Calculated properties

At the PET-MAD-S 1.6 (machine-learned potential) level, AlB2N3 in I-4m2, no. 119 shows a directionally averaged lattice thermal conductivity κL at room temperature of 197.8 W m-1 K-1, a lattice contribution to the thermal conductivity normal to the c axis at room temperature of 229.5 W m-1 K-1 and an average κL at room temperature (isotopically pure) of 212.4 W m-1 K-1.

Measurements on ZrSiO4 (I41/amd) find a thermal conductivity of 6 W/(m K) (zircon), a thermal conductivity of 0.0401 W/(cm K) (zircon, single crystal, in the basal plane, 318.7 K, natural crystal with some impurity) and a thermal conductivity of 4.05 W/(m K) (zircon, single crystal, along c, 311 K, natural mineral, high vacuum apparatus). At the PET-OMAD-S (machine-learned potential) level, zircon (ZrSiO4) shows a directionally averaged lattice thermal conductivity κL at room temperature of 20.99 W m-1 K-1, a lattice contribution to the thermal conductivity normal to the c axis at room temperature of 18.96 W m-1 K-1, a c-axis κ_lat at room temperature of 25.06 W m-1 K-1 and an average κL at room temperature (isotopically pure) of 21.45 W m-1 K-1.

In experiments on ScYO3 (cubic sesquioxide, Ia-3), the thermal conductivity is 4.1 W/(m K) (single crystal, undoped). At the PET-OMat-S (machine-learned potential) level, ScYO3 in R32, no. 155 shows a directionally averaged lattice thermal conductivity κL at room temperature of 6.382 W m-1 K-1, a lattice contribution to the thermal conductivity normal to the c axis at room temperature of 6.610 W m-1 K-1, a c-axis κ_lat at room temperature of 5.925 W m-1 K-1 and an average κL at room temperature (isotopically pure) of 6.383 W m-1 K-1.

Experimentally, AlAs (F-43m) has a thermal conductivity of 91 W/(m K) (zincblende, 298 K). According to DFT-r2SCAN, zinc-blende AlAs in F-43m has a directionally averaged lattice thermal conductivity κL at room temperature of 102.8 W m-1 K-1 and an average κL at room temperature (isotopically pure) of 102.8 W m-1 K-1.

At the PET-MAD-S 1.6 (machine-learned potential) level, B3PAsSb in Imm2, no. 44 (at a pressure of 3 GPa) shows a directionally averaged lattice thermal conductivity κL at room temperature of 201.7 W m-1 K-1 and an average κL at room temperature (isotopically pure) of 241.6 W m-1 K-1.

According to DFT-r2SCAN, LiScAuTl in F-43m has a directionally averaged lattice thermal conductivity κL at room temperature of 3.534 W m-1 K-1 and an average κL at room temperature (isotopically pure) of 3.549 W m-1 K-1.

According to DFT-r2SCAN, ordered Mg0.75Zn0.25O in C2/m, no. 12 (at a pressure of 3 GPa) has a directionally averaged lattice thermal conductivity κL at room temperature of 17.33 W m-1 K-1 and an average κL at room temperature (isotopically pure) of 18.22 W m-1 K-1.

At the PET-OMAD-S (machine-learned potential) level, ordered In0.25Al0.75P0.5As0.5 in P-4m2, no. 115 (+1% uniaxial strain parallel to [110]) shows a directionally averaged lattice thermal conductivity κL at room temperature of 14.53 W m-1 K-1, a lattice contribution to the thermal conductivity normal to the c axis at room temperature of 17.66 W m-1 K-1, a c-axis κ_lat at room temperature of 8.282 W m-1 K-1 and an average κL at room temperature (isotopically pure) of 14.54 W m-1 K-1.